{"compound": "underdense amorphous InGaZnO4 of density 5.24 g/cm³", "system": "Zn atom (bonded to 4 O at 1.91 to 2.04 Å), defect-free, quenched sample 5", "method": "HSE06 on r2SCAN geometries", "remark": "such values missed their lab check; a learned potential made the glass", "⁶⁷Zn C_Q [MHz]": 25.4}